Task: estimate the r2SCAN result for monoclinic TaNbW2Mo4 (P2/m).
Answer: volume 16.2 Å³/atom